When ordered Si0.5Ge0.5O2 (P63) is calculated with MACE-MPA-0+D3(BJ) (machine-learned potential) (remark: doubtful: the cell and its end members may not have kept one structure), the mixing energy relative to SiO2 and GeO2 in the P6322 structure is 8.703 meV/atom.
We ran MACE-MPA-0+D3(BJ) (machine-learned potential) on ordered Si0.75Ge0.25O2 (P3) (remark: doubtful: the cell and its end members may not have kept one structure) and found that its mixing energy relative to SiO2 and GeO2 in the P6322 structure is 4.459 meV/atom.